Computed values

We ran LAK on r²SCAN geometries on an O atom (bonded to 1 In and 2 Ga; to 2 In and 2 Ga without the defect; 2.92 Å from the defect) at an O vacancy holding two H (charge +2; as one H on metal and a hydroxyl; the missing O was bonded to 2 In and 2 Zn; nearest metals Zn at 1.9 Å, Zn at 2.0 Å, In at 2.3 Å, In at 2.7 Å and Ga at 3.5 Å) in low-density a-InGaZnO4 (ρ = 5.24 g/cm³) (remark: such values missed their lab check; a learned potential made the glass) and found that its ¹⁷O quadrupolar coupling constant C_Q is -2.23 MHz.